Simulation summary

Compound	Symmetry	Functional	Volume per atom [Å³/atom]
hexagonal In₂GaAlSe₆	P6̄m2	PBE	25.5